DFT results

According to r2SCAN, GdYFe2O6 in Pmc2_1, #26 (remark: the magnetic order is undecided) has a largest atomic moment of 6.85 μB, a magnetisation of 0.00 T and a lead of parallel spins over the best other order of -193 meV per magnetic atom. At the r2SCAN level, the (111) face of SmNiSi3 in Cmmm, #65 (without spin polarization) shows a surface energy of 1.47 J/m2. At the r2SCAN level, the (001) face of CrPt2 in I4/mmm, #139 (remark: on (001), with the saddle 0.27 eV below the gas) shows a barrier to splitting gaseous H2S in r2SCAN of 0.00 eV. According to r2SCAN, Mg6TiO8 in Fm-3m, #225 has a formation energy of -3.03 eV/atom.